Calculated properties

* Ag1 Au1 In1 (I4mm), V_In^{×}, 27 atoms per supercell: HSE03 DOS within ~0.4 eV of EF 0.291 states/eV per atom